DFT results

HSE06 run on NaGaAs [C2/m, no. 12], (001) slab, 7.1 Å thick finished: ionization energy = 3.32 eV
GGA-PBEsol run on Cu2SiS2Se [Imm2, no. 44] (remark: doubtful: the gap is so narrow that the bands may be inverted) finished: hole effective mass (harmonic mean over directions) = 0.245 m_0
r²SCAN run on PdNi5 [P-62m, no. 189], (10-10) slab, 11.3 Å thick finished: electronic DOS in a window of about ±0.2 eV centered on the Fermi energy = 1.370 states/eV per atom, near-EF spin polarization = -78.52 %, max. atomic spin moment ms = 0.939 μB
LDA run on InS [R-3m], sheet, 3 layers finished: ionization energy = 6.16 eV
GGA-PBEsol run on Ag2TeS [P1, no. 1] finished: theoretical maximum bandgap in the neighbourhood of the Fermi energy = 0.347 eV, theoretical energy separation between the highest filled and lowest empty states = 0.347 eV
EAM (force field) run on Co5PdNi6 [Cmmm], (010) surface, 15.7 Å film finished: γ_surf = 1.98 J/m^2
HSE06 run on InAl2As3 [Cc, no. 9], B incorporated on the Al sublattice (site 1 of 2), site fraction 1/12 finished: theoretical maximum bandgap in the neighbourhood of the Fermi energy = 1.790 eV, theoretical energy separation between the highest filled and lowest empty states = 1.790 eV
HSEsol run on ScInS2 [P63/mmc] finished: electron effective mass m* = 0.40 m_0
HSE06 run on Co3Ni [Pm-3m, no. 221], (111) slab, 10.0 Å thick finished: theoretical band gap Eg = 0.00 eV
HISS run on Cd2OS [Cm, no. 8], (010) slab, 3.9 Å thick finished: ionization energy = 7.13 eV
HSE06 run on Bi3InSb2Te9, neutral Te vacancy (site 2 of 9) in a sheet, supercell of 30 atoms finished: theoretical maximum bandgap in the neighbourhood of the Fermi energy = 0.691 eV, theoretical energy separation between the highest filled and lowest empty states = 0.269 eV
mTASK run on ScGaAlN3 [P63mc], neutral Al vacancy, 36-atom cell finished: total spin magnetic moment of the cell = 3 μB, max. atomic spin moment ms = 0.666 μB